diamond-cubic Ge in Fd-3m, In on Ge's site next to a vacancy of Ge, in its lowest form at each charge by hybrid DFT (HSE06) → ΔE_f (q = -2, E_F = E_VBM) at a hydrostatic volume change ΔV/V_0 = -1.5% -106 meV, ΔE_f (q = -2, E_F = E_VBM) at a hydrostatic volume change ΔV/V_0 = +1.5% 91 meV, formation energy relative to the unstrained crystal at -2% biaxial strain in the (001) plane, most stable orientation, defect charge -2, Fermi energy at the valence band edge -495 meV, formation energy relative to the unstrained crystal at +2% biaxial strain in the (001) plane, most stable orientation, defect charge -2, Fermi energy at the valence band edge -273 meV, ΔE_form (-1% strain, uniaxial stress ∥ [110], q = -2, E_F at VBM, most stable orientation) -259 meV, ΔE_form (+1% strain, uniaxial stress ∥ [110], q = -2, E_F at VBM, most stable orientation) -140 meV
substitutional S on a Cu site at the metastable Al-terminated θ-CuAl₂(001)/Ta-terminated WC-type TaN(0001) coincidence interface, substituting for Cu 2.2 Å from the interface plane, one solute atom per 1.08 nm², matched at 3:15 surface cells, rotated by 15°, TaN strained by 0.1% and -3.7% by DFT (r2SCAN) (remark: not checked against measurements; an idealized interface, with no sites tried inside the TaN; the clean interface may be only metastable; the solute relaxes over 1 Å off that site) → segregation energy from its most stable form, off the lattice sites beside an empty Cu site, in bulk CuAl2 (negative if bound) -1.26 eV
adlayer of OH on the Al-terminated (101̄1) surface of Ni₂Al₃, 1.21 nm² cell by rev-vdW-DF2 (remark: the surface itself rearranges; at best metastable in rev-vdW-DF2) → surface work function at 14.1 adsorbates/nm² 3.17 eV, Δq_Bader per adsorbate (mean, negative for electron gain) at 14.1 nm⁻² -0.89 e, surface work function at 14.9 adsorbates/nm² 3.55 eV, Δq_Bader per adsorbate (mean, negative for electron gain) at 14.9 nm⁻² -0.89 e, surface work function at 16.5 adsorbates/nm² 3.26 eV, Δq_Bader per adsorbate (mean, negative for electron gain) at 16.5 nm⁻² -0.88 e
monoclinic O₂Zr in #14, Sb(Zr), charge +1 by hybrid DFT (HSE06) → bond-stretching force constant k between Sb and its 6th closest O atom 2.6 eV/Å², bond-stretching force constant k between Sb and its 7th closest O atom -3.4 eV/Å²
a-InGaZnO₄ (low density, 4.75 g/cc), O atom (bonded to 2 In and 1 Zn; 3.00 Å from the defect) at two interstitial H from a split H2 (charge 0; as one H on metal and a hydroxyl; the metals nearest to either H are In at 1.7 Å, Zn at 2.4 Å, Zn at 2.4 Å, In at 2.8 Å and Zn at 3.4 Å) by DFT (r2SCAN) (remark: such values missed their lab check; a learned potential made the glass; the structure isn't a minimum in HSE06) → C_Q(¹⁷O) 3.95 MHz, quadrupolar asymmetry parameter η_Q 0.12
gas-phase reaction RuOF₄ + HI → RuOF₃I + HF by transition-state theory with Eckart tunneling on r²SCAN-D4//ωB97X-D3(BJ) (remark: the same calculation in ωB97M-V missed its lab check on rates; part of the path wasn't followed, so the barrier may be higher) → log10 rate constant (cm3 molecule-1 s-1, 100 °C, high-P limit) -17.1, log10 rate constant (cm3 molecule-1 s-1, 200 °C, high-P limit) -16.2, log10 rate constant (cm3 molecule-1 s-1, 300 °C, high-P limit) -15.6, log10 rate constant (cm3 molecule-1 s-1, 400 °C, high-P limit) -15.1
α-cristobalite SiO₂(101) with a single-silanol surface concentration of 4.9 × 10¹⁴ cm⁻², reaction O-Zr(C5H5)(NMe2)2* + H2O2 → O-Zr(C5H5)(NMe2)(OOH)* + HNMe2 (co-reactant's ligand exchange; following O-H* + ZrCp(NMe2)3 → O-Zr(C5H5)(NMe2)2* + HNMe2; the grafted Zr is bonded to one O of the surface), 1.63 nm² cell by HSE06-D3(BJ)//r²SCAN+rVV10 → slab LUMO energy relative to vacuum after the reaction step (any gaseous product removed) -1.23 eV
bare Pd(111), ordered monolayer of the amine C10H6F17N (R-NH2 → RNH2*, R = 1H,1H,2H,2H-perfluorodecyl), 3.81 molecules per nm², 1 per cell by rev-vdW-DF2 (remark: this kind of calculation missed its lab check; r2SCAN+rVV10's magnetism here may be an artefact; such changes were mostly too negative) → change in work function after coating (Δφ) -1.68 eV
a-InZnO (In:Zn = 1:3), Zn atom (bonded to 4 O; 3.82 Å from the defect) at interstitial H (charge +1; as a hydroxyl; nearest metals Zn at 2.3 Å, Zn at 2.5 Å, In at 2.6 Å, In at 2.9 Å and Zn at 2.9 Å) by DFT (r2SCAN) (remark: such values missed their lab check; a learned potential made the glass; includes a lasting rearrangement of the glass) → ⁶⁷Zn quadrupole coupling constant (C_Q) 20.0 MHz, quadrupolar asymmetry parameter η_Q 0.38
aqueous reaction Si(OH)₃-NHSi(NH₂)₃ + OH⁻ (Si–N scission, SiN_x cluster model), 3 further explicit waters, etchant at 1 mol/L, associative path by ωB97M-V/SMD//B3LYP-D4 (remark: this method missed its lab check) → Gibbs free energy of the reactant complex relative to the separated reactants at 25 °C 2.9 kJ/mol, relative Gibbs energy of TS1 (Si-O formation, 25 °C, separated reactants taken as zero) 40.8 kJ/mol, G(first intermediate, adduct) − G(separated reactants) at 25 °C 22.6 kJ/mol, ΔG(separated reactants → TS2) at 25 °C (H transfer) 54.9 kJ/mol, free energy of intermediate 2 (an adduct) with respect to the isolated reactants at 25 °C 32.2 kJ/mol, ΔG(isolated reactants → TS3) at 25 °C with Si-N bond breaking and H transfer in TS3 34.2 kJ/mol
a-InZnO (In:Zn = 1:5), O atom (bonded to 1 In and 2 Zn; 2.89 Å from the defect) at interstitial H (charge -1; as H on metal; nearest metals Zn at 1.7 Å, Zn at 1.8 Å, Zn at 2.2 Å, Zn at 2.7 Å and Zn at 2.7 Å) by DFT (r2SCAN) (remark: such values missed their lab check; a learned potential made the glass; usually not the lowest form at this charge) → C_Q(¹⁷O) 4.62 MHz, quadrupolar asymmetry parameter η_Q 0.28
amorphous In-Ga-Zn oxide (In:Ga:Zn = 1:2:1), Zn atom (neighbours O at 1.94, 1.95, 2.02 and 2.05 Å; nearest metal Ga at 2.97 Å; 2.21 Å from the defect) at interstitial H (charge +1; as a hydroxyl; nearest metals Zn at 2.2 Å, Zn at 2.6 Å, Ga at 2.7 Å, Ga at 2.8 Å and In at 2.9 Å) by r²SCAN ΔSCF (remark: not checked against measurements; a learned potential made the glass; without the cell's charged background, about 0.2 eV higher per unit of positive charge) → zinc 2p core-level binding energy minus its mean value in the film without defects -0.02 eV
wurtzite OZn in #186, Na(Zn)-v(O) associate, net spin 1 μB at charge 0 and 0 μB at charge -1 by DD-r²SCAN + one-dimensional multiphonon theory with HSE06 coupling (remark: one charge is never the lowest (negative U); near or past the s-wave limit, so it only shows fast capture; such values missed their lab check badly, and real capture can be far faster) → electron capture cross section by direct multiphonon emission at room temperature for the defect in charge state 0 2e-13 cm²
AlRh in #221, Mg randomly substituted for Al, 6.1 per 100 lattice sites, or 12% of the Al sites by DFT-PBEsol → Fermi-level DOS per atom 0.13 states/(eV atom)
SiO₂ film on a relaxed Si₀.₅Ge₀.₅(001) substrate, Ge atom (bonded to 2 Si at 2.45 to 2.46 Å and 1 Ge at 2.53 Å; 0.0 Å from the defect's centre; 0.7 Å into the Si0.5Ge0.5 from the interface) at a Ge dangling bond (backed by two Si and one Ge) (charge -1; 0.7 Å into the Si0.5Ge0.5 from the interface) in a stack by r²SCAN ΔSCF on HSE06 geometries (remark: atoms' shifts narrowly missed their lab check; one small model of the interface; the alloy is an ordered stand-in) → defect-induced shift in the Ge 2p binding energy of the same atom -1.45 eV
the reaction AlH3(N(CH3)3)* → AlH3* + N(CH3)3* on Al-terminated RuAl(100) precovered with 2.5 (EtCp) per nm², 1.61 nm² cell by harmonic transition-state theory on rev-vdW-DF2 (remark: this method missed its lab check on clean surfaces' barriers; the layer rearranges into a higher form than its reference, and a lower one may exist; the barrier may be too high, as the path starts above the reactants' lowest state; the search may have missed a lower arrangement of the layer; only an estimate, as no saddle converged; may be too fast, as any rise to the separated fragments isn't counted) → log10 k_fwd (s⁻¹) at 200 °C 7.9, log10 k_fwd (s⁻¹) at 300 °C 8.9, log10 k_fwd (s⁻¹) at 400 °C 9.6
SnS-type PbSnSeTe monolayer with Sn and Te on top and Pb and Se on the bottom, relaxed from a polar start by HSE06 on r²SCAN+rVV10 geometries (remark: not checked against measurements) → 2D in-plane polarization P_in 121 pC/m, out-of-plane electrostatic potential difference Δφ, vacuum above minus below -0.542 V, effective charge per metal atom averaged over the polar displacement 5.5 e
Nb at the coincidence interface of Ru(0001) with β-Si3N4(0001), one solute atom per 1.58 nm², matched at 25:3 surface cells, rotated by 30°, Si3N4 strained by 2.6% and 2.6% by DFT-PBEsol (remark: the same calculation in r2SCAN missed its lab check; an idealized interface, with no sites tried inside the Si3N4; the fracture surfaces are metastable) → ΔW_sep per solute atom (Rice-Wang), solute on the Ru fracture surface, negative for embrittlement 0.54 eV
transition state of the gas-phase abstraction Ru(dmbd)(CO)3 + O → Ru(CH3C(CH2)C(CH2)CH2)(CO)3 + OH, triplet path; dmbd: 2,3-dimethylbutadiene by ωB97X-D3(BJ) → distance between the C and H atoms of the bond being broken 1.27 angstrom, Mayer bond order (MBO) of the C–H bond being broken 0.60, r(O–H) for the bond being formed 1.23 angstrom, Mayer bond order (MBO) of the O–H bond being formed 0.43
wurtzite GaN in P63mc, B on Ga's site next to Sc on Ga's site, charge +1, spin 1/2, about Cs symmetry, nucleus: Ga with 4 N at 1.92 to 1.96 Å, 1.96 Å from the atom with the most spin by DD-PBE0 on HSE06 geometries (remark: the isotropic part lacks core polarization) → Fermi contact term for ⁶⁹Ga -88.5 MHz, ⁶⁹Ga anisotropic hyperfine parameter b (A∥ = a + 2b) 2.96 MHz
m-HfO₂, Si(Hf)-Nᵢ associate, charge +2, spin 1/2, about C1 symmetry, nucleus: O with 1 N at 1.32 Å and 3 Hf at 2.26 to 2.74 Å, 1.32 Å from the atom with the most spin by PBEsol on HSE06 geometries → ¹⁷O isotropic hyperfine coupling constant -8.11 MHz, ¹⁷O dipolar hyperfine coupling T (A∥ = a_iso + 2T) -23.5 MHz, ¹⁷O quadrupolar coupling constant C_Q -12.3 MHz, Voronoi atomic spin population ρ 0.137 electrons
θ-Al2O3 in C2/m, Mg on Al's site next to Mg on Al's site, charge +1, spin 3/2, on the Al site with 4 O at a mean 1.77 Å and the Al site with 6 O at a mean 1.93 Å, about C1 symmetry, nucleus: Mg with 4 O at 1.85 to 1.93 Å, part of the defect, 1.91 Å from the atom with the most spin by DD-PBE0 on HSE06 geometries (remark: the isotropic part lacks core polarization) → ²⁵Mg isotropic hyperfine coupling constant 3.31 MHz, axial component b of the ²⁵Mg hyperfine tensor (A_∥ = A_iso + 2b) -0.07 MHz
formation of H₂O and GeF(OH)(SiH₃)(OSiH₃) from H₂O₂ and GeF(OH)(SiH₃)₂ in aqueous solution, undissociated molecules at 1 mol/L in pure water, no explicit solvent by r²SCAN-D4/SMD//B3LYP-D4 (remark: checked against only a few measurements) → Gibbs free energy change for the reaction at 25 °C -446.9 kJ/mol
CH₂CHCH adsorbate on the IrAl(110) slab with mixed Al–Ir termination and a pre-existing adlayer of 5.9 AlCl units per nm², 1.02 nm² cell by RPBE//rev-vdW-DF2 (remark: the same calculation in rev-vdW-DF2 missed its lab check on clean surfaces; the layer rearranges into a higher form than its reference, and a lower one may exist) → formation energy referenced to gas-phase CH₄ and H₂ 4.95 eV, change in E_ads with respect to the pristine surface (positive = less strongly bound) 1.14 eV